DFT results

ScGa₃N₄ in #221, +1% biaxial strain parallel to (110) by rSCAN → total energy per atom referenced to zero strain 3.003 meV atom⁻¹, ⟨σ∥⟩ (tension positive) 5.268 GPa
triiron carbide in #62, ε_biax = -2.4% in the (001) plane, all other strains zero by DFT (PBEsol) (remark: doubtful) → total energy per atom referenced to zero strain 19.52 meV atom⁻¹
LaYSc₂O₆ in #164, -1% biaxial strain parallel to (0001) by DFT (r2SCAN) → total energy per atom referenced to zero strain 2.410 meV atom⁻¹, ⟨σ∥⟩ (tension positive) -2.607 GPa
Mo₂S₂SeTe in #156, +3% biaxial strain parallel to (0001) by PBE+D3(BJ) → total energy per atom referenced to zero strain 23.16 meV atom⁻¹, ⟨σ∥⟩ (tension positive) 6.239 GPa